Calculated properties

the La-Cu-Sn compound La2CuSn3 (space group #69) was studied in r2SCAN, where its reflectivity for light of wavelength 450 nm equals 46 %, its reflectivity for light of wavelength 550 nm equals 48 %, its reflectivity for light of wavelength 633 nm equals 50 % and its reflectivity for light of wavelength 650 nm equals 51 %.